Simulation summary

At the r2SCAN+rVV10 level, Y-V co-doped Pbcn HfO2 (3.12 cat.% Y, 3.12 cat.% V) (zero external stress, random alloy modelled by one Hf30YVO64 SQS) shows an effective coordination number of oxygen of 2.8 and a mean interatomic distance from O to its bonded neighbors of 2.067 angstrom.